Relaxed structures from a DFT study of MoO2 adsorbed on Mo(110) precovered with 7.1 C per nm²

They can include metastable forms and reference structures, such as a clean host or a free molecule. Learned potentials proposed many of the starting structures, and made any amorphous part.

A slab (C8Mo65O2), relaxed in rev-vdW-DF2 with the first 32 atoms held:
75
Lattice="10.9074 0 0 -3.6358 10.2836 0 0 0 22.5" pbc="T T F"
Mo 0 0 6
Mo 2.727 0 6
Mo 5.454 0 6
Mo 8.181 0 6
Mo -0.909 2.571 6
Mo 1.818 2.571 6
Mo 4.545 2.571 6
Mo 7.272 2.571 6
Mo -1.818 5.142 6
Mo 0.909 5.142 6
Mo 3.636 5.142 6
Mo 6.363 5.142 6
Mo -2.727 7.713 6
Mo 0 7.713 6
Mo 2.727 7.713 6
Mo 5.454 7.713 6
Mo 0.909 1.285 8.226
Mo 3.636 1.285 8.226
Mo 6.363 1.285 8.226
Mo 9.089 1.285 8.226
Mo 0 3.856 8.226
Mo 2.727 3.856 8.226
Mo 5.454 3.856 8.226
Mo 8.181 3.856 8.226
Mo -0.909 6.427 8.226
Mo 1.818 6.427 8.226
Mo 4.545 6.427 8.226
Mo 7.272 6.427 8.226
Mo -1.818 8.998 8.226
Mo 0.909 8.998 8.226
Mo 3.636 8.998 8.226
Mo 6.363 8.998 8.226
Mo -0.001 0.012 10.364
Mo 2.741 0.008 10.449
Mo 7.274 2.623 10.434
Mo -1.793 5.164 10.351
Mo 6.356 5.162 10.405
Mo 5.442 7.731 10.426
Mo 5.474 0.016 10.53
Mo 8.223 0.023 10.451
Mo 9.969 2.519 10.456
Mo 1.817 2.563 10.476
Mo 4.527 2.574 10.457
Mo 0.916 5.127 10.548
Mo 0.017 7.72 10.492
Mo 2.715 7.722 10.534
Mo 8.177 7.678 10.467
Mo 3.634 5.179 10.55
C 8.616 2.54 12.387
Mo -1.904 9.034 12.519
Mo 3.831 1.225 12.638
Mo 6.713 1.605 12.637
Mo 5.359 3.864 12.613
Mo 8.032 4.531 12.601
Mo 6.439 9.032 12.574
Mo 0.891 1.183 12.696
Mo -0.393 3.421 12.701
C 3.762 5.142 12.736
Mo -0.784 6.218 12.687
Mo 3.555 9.156 12.661
Mo 2.408 3.651 12.772
Mo 5.117 6.633 12.839
C 0.882 5.047 12.922
Mo 2.311 6.566 12.913
Mo 0.594 8.674 12.865
C 1.85 10.282 12.909
Mo 9.2 0.902 13.531
C 6.549 5.436 13.565
C 2.334 1.919 13.803
C -1.172 7.75 13.922
Mo 7.686 7.112 14.092
C 3.689 7.647 14.136
Mo 5.306 8.584 14.899
O 8.862 0.182 15.254
O 6.755 7.607 15.679

A slab (C8Mo64), relaxed in rev-vdW-DF2 with the first 32 atoms held:
72
Lattice="10.9074 0 0 -3.6358 10.2836 0 0 0 22.5" pbc="T T F"
Mo 0 0 6
Mo 2.727 0 6
Mo 5.454 0 6
Mo 8.181 0 6
Mo -0.909 2.571 6
Mo 1.818 2.571 6
Mo 4.545 2.571 6
Mo 7.272 2.571 6
Mo -1.818 5.142 6
Mo 0.909 5.142 6
Mo 3.636 5.142 6
Mo 6.363 5.142 6
Mo -2.727 7.713 6
Mo 0 7.713 6
Mo 2.727 7.713 6
Mo 5.454 7.713 6
Mo 0.909 1.285 8.226
Mo 3.636 1.285 8.226
Mo 6.363 1.285 8.226
Mo 9.089 1.285 8.226
Mo 0 3.856 8.226
Mo 2.727 3.856 8.226
Mo 5.454 3.856 8.226
Mo 8.181 3.856 8.226
Mo -0.909 6.427 8.226
Mo 1.818 6.427 8.226
Mo 4.545 6.427 8.226
Mo 7.272 6.427 8.226
Mo -1.818 8.998 8.226
Mo 0.909 8.998 8.226
Mo 3.636 8.998 8.226
Mo 6.363 8.998 8.226
Mo 8.187 0.021 10.384
Mo 10.017 2.513 10.406
Mo 1.822 2.561 10.448
Mo 9.076 5.111 10.414
Mo 6.343 5.166 10.438
Mo 7.271 10.253 10.364
Mo 2.758 0.01 10.454
Mo 5.467 0.025 10.549
Mo 4.535 2.578 10.464
Mo 7.259 2.608 10.511
Mo 0.867 5.1 10.512
Mo 3.613 5.173 10.527
Mo 0.027 7.717 10.513
Mo 5.429 7.728 10.473
Mo 8.174 7.664 10.468
Mo 2.713 7.753 10.464
Mo -1.902 9.074 12.502
Mo 9.189 1.059 12.627
Mo 3.837 1.269 12.635
Mo 5.34 3.997 12.646
Mo 0.893 1.208 12.661
Mo -0.556 3.512 12.721
Mo 2.325 3.685 12.741
C 3.682 5.185 12.678
Mo -0.846 6.307 12.658
Mo 2.158 6.547 12.734
Mo 6.463 8.906 12.657
Mo 3.572 9.223 12.656
Mo 6.728 1.813 12.836
Mo 7.931 4.543 12.802
C 5.541 0.115 12.906
C 0.771 5.029 12.922
Mo 4.995 6.722 12.945
Mo 0.608 8.761 12.941
C 8.535 2.743 13.534
C 6.474 5.6 13.718
C 2.323 1.973 13.787
C 3.318 7.709 13.845
Mo 7.854 7.144 13.976
C -1.006 7.909 13.975
